First-principles data

Crystal & Symmetry & Functional & Magnetic moment per atom [μB per atom] \\
\hline
SnGeSi2 & Cmcm & DFT-r2SCAN & 0.0 \\
LaNbO₃ & P2₁, #4 & r2SCAN+rVV10 & 0.0 \\